Q: What does PBEsol at r2SCAN's lattice give for the sulfur–hydrogen complex (S_O–Hᵢ) in baddeleyite-type hafnium dioxide (defect charge +3, O site with CN = 3, C1 point symmetry)?
A: The bond length r(H–O) in the defect centre is 0.998 angstrom, the d(H···O) from the defect H to the closest acceptor it faces is 1.83 angstrom and the bond length r(S–O) in the defect centre is 1.704 angstrom.

Q: What does HSE06 at r2SCAN's lattice give for the zirconium–hydrogen complex (Zr_Si–Hᵢ) in α-quartz silicon(IV) oxide (P3₂21, No. 154) (C1-symmetric defect with net charge +1)?
A: The bond length r(H–O) in the defect centre is 0.986 angstrom and the d(H···O) from the defect H to the closest acceptor it faces is 1.942 angstrom.